DFT results

[r2SCAN+rVV10] RbKSiSeS2 in C2/m: field gradient Vzz (Rb) = 2.44 ×10²¹ V/m², field gradient's asymmetry (Rb) = 0.04, quadrupole coupling size (Rb) = 7.88 MHz, highest NQR line (Rb) = 3.94 MHz, field gradient Vzz (K) = 1.26 ×10²¹ V/m², field gradient's asymmetry (K) = 0.08
[DFT (r2SCAN)] antiperovskite Ce3AlC: nearest neighbours (Ce–C) = 2.49 Å, nearest neighbours (Ce–Al) = 3.53 Å
[DFT (r2SCAN)] TiVCu4In2 in P4/mmm: states at the Fermi level = 0.46 per eV per atom
[DFT (r2SCAN)] Ba2SrPd2 in P4/mbm: mean interband ε2 from 800 to 2500 nm = 25
[r2SCAN + SOC] KLaSi(CN2)4 in P21212: valence spin splitting = 0.00 meV, conduction spin splitting = 12 meV, conduction spin splitting coefficient α = 0.25 eV Å
[DFT (r2SCAN)] Sr3Pt4Ge2 in C2/m: interband ε2 (0.5 eV) = 66, interband ε2 (0.75 eV) = 33, interband ε2 (1 eV) = 21, interband ε2 (1.25 eV) = 16, interband ε2 (1.5 eV) = 11, interband ε2 (2 eV) = 12
[r2SCAN+rVV10] Ca(HSeO4)2·H2O in P21/c: formation energy = -1.26 eV/atom
[DFT (r2SCAN)] Ba2AcPaN4 in P2/m: volume = 20.1 Å³/atom
[r2SCAN+rVV10] Ba6PS2At3 in C2/m: electrons per atom (filled shells, Ba 5p) = 5.9, band centre from the Fermi level (filled shells, Ba 5p) = -14.77 eV, electrons per atom (filled shells, P 3p) = 5.0, band centre from the Fermi level (filled shells, P 3p) = -2.32 eV, electrons per atom (filled shells, S 3p) = 5.4, band centre from the Fermi level (filled shells, S 3p) = -4.01 eV
[r2SCAN shifted to the HSE06 gap] Rb3GdV2O8 in P-3m1: refractive index at long wavelengths = 1.83, electronic permittivity = 3.35, refractive index at 589 nm = 1.87, birefringence at long wavelengths = 0.049, birefringence at 589 nm = 0.052, Abbe number = 30
[r2SCAN+rVV10] Ba2NiPdSb2 in P-6m2: formation energy = -0.85 eV/atom
[DFT (r2SCAN)] MgPd2Au6 in P42/mnm: resistivity times mean free path along worst axis = 15.1 ×10⁻¹⁶ Ω m²
[r2SCAN+rVV10] Li(XeF2)3(AsF6) in P21: elastic constant (C44) = 4.7 GPa, elastic constant (C55) = 4.5 GPa, elastic constant (C66) = 6.0 GPa, elastic constant (C15) = -2.5 GPa, elastic constant (C25) = -1.1 GPa, elastic constant (C35) = 0.1 GPa
[DFT (r2SCAN)] MgCoRhSi in F-43m: nearest neighbours (Co–Si) = 2.53 Å, nearest neighbours (Mg–Co) = 2.53 Å, nearest neighbours (Mg–Rh) = 2.53 Å
[DFT (r2SCAN)] ScInSeS in R3m: electron mass (in the ab plane) = 0.54 m_e, electron mass (along c) = 0.55 m_e
[DFT (r2SCAN)] Ti6AlSb2 in P-62m: interband ε2 (0.5 eV) = 44, interband ε2 (0.75 eV) = 60, interband ε2 (1 eV) = 38, interband ε2 (1.25 eV) = 37, interband ε2 (1.5 eV) = 27, interband ε2 (2 eV) = 16
[r2SCAN+rVV10] KBiSn2F8 in P2/m: computed band gap = 3.34 eV
[DFT (r2SCAN)] CaTa2Ir2 in I4/mmm: elastic constant (C11) = 259 GPa, elastic constant (C12) = 131 GPa, elastic constant (C13) = 117 GPa, elastic constant (C33) = 223 GPa, elastic constant (C44) = 50.5 GPa, elastic constant (C66) = 72.7 GPa
[DFT (r2SCAN)] Mg2Co5ZnB2 in P4/mbm: volume = 10.8 Å³/atom
[r2SCAN+U] dicalcium manganate in Cmce: electrons per atom (filled shells, Mn 3d) = 4.8, band centre from the valence band top (filled shells, Mn 3d) = -3.82 eV, electrons per atom (filled shells, O 2p) = 5.2, band centre from the valence band top (filled shells, O 2p) = -1.99 eV
[DFT (r2SCAN)] La8IrIn2 in C2/m: formation energy = -0.45 eV/atom
[DFT (r2SCAN)] Sc2SbSe in Pnma: formation energy = -1.49 eV/atom
[DFT (r2SCAN)] Sc4FeBi in C2/c: elastic constant (C46) = -2.9 GPa
[DFT (r2SCAN)] YPd8Zn2 in C2/m: mean interband ε2 from 800 to 2500 nm = 42